First-principles data

Sc7Pt2Se2 (space group Imm2) / r²SCAN / density of states at the Fermi energy: 0.72 per eV per atom
monoclinic Fe2 Ni8 Si1 (space group C2/m, monoclinic) / r²SCAN / density of states at the Fermi energy: 0.69 per eV per atom
tetragonal Fe3 Ge1 N1 (space group P-4m2, tetragonal) / r²SCAN / density of states at the Fermi energy: 0.46 per eV per atom
SrNiZnGe2 (space group I-4m2) / r²SCAN / density of states at the Fermi energy: 0.39 per eV per atom
Sc2Ag2Al (space group Cmmm) / r²SCAN / density of states at the Fermi energy: 0.68 per eV per atom
tetragonal Ru1 Ta5 (space group P4/mmm, tetragonal) / r²SCAN / density of states at the Fermi energy: 0.72 per eV per atom
TiNb2Ir5 (space group Pbam) / r²SCAN / density of states at the Fermi energy: 0.54 per eV per atom
MgZn2-type TmTc2 / r²SCAN / density of states at the Fermi energy: 1.11 per eV per atom
orthorhombic Co2 Ti6 Zn1 (space group Immm, orthorhombic) / r²SCAN / density of states at the Fermi energy: 0.83 per eV per atom
rhombohedral Cu1 Ga1 Pd2 Sc4 (space group R-3m, rhombohedral) / r²SCAN / density of states at the Fermi energy: 0.57 per eV per atom
Sr2Rh4PtSn3 (space group P-4m2) / r²SCAN / density of states at the Fermi energy: 0.36 per eV per atom
V2Pd8Zn (space group C2/m) / r²SCAN / density of states at the Fermi energy: 0.70 per eV per atom
monoclinic As1 Ni1 P2 Si1 (space group Cm, monoclinic) / r²SCAN / density of states at the Fermi energy: 0.31 per eV per atom
orthorhombic Ag1 Ca2 Ge3 (space group Fddd, orthorhombic) / r²SCAN / density of states at the Fermi energy: 0.19 per eV per atom
tetragonal Al1 Mn1 Ru2 (space group P4/mmm, tetragonal) / r²SCAN / density of states at the Fermi energy: 0.51 per eV per atom
orthorhombic Mn5 P3 Sr1 (space group Cmcm, orthorhombic) / r²SCAN / density of states at the Fermi energy: 0.35 per eV per atom
rhombohedral As3 P1 S4 Y8 (space group R-3m, rhombohedral) / r²SCAN / density of states at the Fermi energy: 0.31 per eV per atom
orthorhombic Er3 Pt1 (space group Pnma, orthorhombic) / r²SCAN / density of states at the Fermi energy: 0.92 per eV per atom
rhombohedral B6 Ni12 Y1 (space group R-3m, rhombohedral) / r²SCAN / density of states at the Fermi energy: 0.47 per eV per atom
orthorhombic Ge6 Sc5 Zr5 (space group Amm2, orthorhombic) / r²SCAN / density of states at the Fermi energy: 0.39 per eV per atom
monoclinic La2 Pt1 Si1 (space group P21/m, monoclinic) / r²SCAN / density of states at the Fermi energy: 0.50 per eV per atom
Pd4Ga3Si (space group R3) / r²SCAN / density of states at the Fermi energy: 0.19 per eV per atom
Y2NiIrIn4 (space group Amm2) / r²SCAN / density of states at the Fermi energy: 0.55 per eV per atom
tetragonal Ga9 Pd1 Sc2 (space group P4/mmm, tetragonal) / r²SCAN / density of states at the Fermi energy: 0.29 per eV per atom
monoclinic As4 Fe3 Mn1 (space group Pm, monoclinic) / r²SCAN / density of states at the Fermi energy: 0.29 per eV per atom
triclinic Fe2 Sn13 (space group P-1, triclinic) / r²SCAN / density of states at the Fermi energy: 0.44 per eV per atom
tetragonal Al5 Au1 Fe4 (space group P4/mmm, tetragonal) / r²SCAN / density of states at the Fermi energy: 0.41 per eV per atom
orthorhombic Ge3 La2 Zn2 (space group Cmcm, orthorhombic) / r²SCAN / density of states at the Fermi energy: 0.45 per eV per atom
monoclinic Ba2 Sb4 Sn2 Sr1 (space group C2/m, monoclinic) / r2SCAN+rVV10 / density of states at the Fermi energy: 0.30 per eV per atom
LaIrSn3 (space group I4mm) / r²SCAN / density of states at the Fermi energy: 0.31 per eV per atom
rhombohedral Au2 Y4 Zn1 (space group R-3m, rhombohedral) / r²SCAN / density of states at the Fermi energy: 0.58 per eV per atom
tetragonal Au1 La1 Ni1 Si2 (space group I-4m2, tetragonal) / r²SCAN / density of states at the Fermi energy: 0.43 per eV per atom